First-principles data

An O atom (bonded to 2 In and 1 Ga; 2.53 Å from the defect) at interstitial H (charge -1; as a hydroxyl; nearest metals In at 2.6 Å, Zn at 2.6 Å, Ga at 2.7 Å, Ga at 2.8 Å and In at 3.0 Å) in amorphous InGaZnO4 was studied in LAK on r²SCAN geometries (remark: such values missed their lab check; a learned potential made the glass; metals trap two of the electrons, and in HSE06 such forms are almost never as stable as charge +1; includes a lasting rearrangement of the glass), where its ¹⁷O quadrupole coupling C_Q (eQV_zz/h) equals 5.00 MHz. An O atom (bonded to 3 Ga; 2.81 Å from the defect) (the lower in coupling of 2 such) at interstitial H (charge -1; as H on metal; nearest metals Ga at 1.6 Å, Ga at 2.2 Å, Ga at 2.5 Å, Ga at 2.6 Å and Ga at 3.2 Å) in amorphous Ga2O3 was studied in HSE06 on r²SCAN geometries (remark: such values missed their lab check; a learned potential made the glass; usually not the lowest form at this charge; includes a lasting rearrangement of the glass), where its ¹⁷O quadrupole coupling C_Q (eQV_zz/h) equals 5.70 MHz. Within HSE06 on r²SCAN geometries, an O atom (bonded to 2 In and 1 Ga; to 2 In and 2 Ga without the defect; 2.65 Å from the defect) at an O vacancy holding one H (charge +1; as H on metal; the missing O was bonded to 2 In and 1 Ga; nearest metals Ga at 1.7 Å, In at 2.1 Å, In at 2.8 Å, Ga at 3.1 Å and Ga at 3.2 Å) in amorphous In-Ga-O with In:Ga = 1:1 (remark: such values missed their lab check; a learned potential made the glass) is found to have a ¹⁷O quadrupole coupling C_Q (eQV_zz/h) of 4.52 MHz. An O atom (bonded to 1 In, 1 Ga and 2 Zn at 1.88 to 2.34 Å) in amorphous In-Ga-Zn-O (In:Ga:Zn = 4:2:3) (pristine, quenched model 3) was studied in HSE06 on r²SCAN geometries (remark: such values missed their lab check; a learned potential made the glass), where its ¹⁷O quadrupole coupling C_Q (eQV_zz/h) equals -1.36 MHz.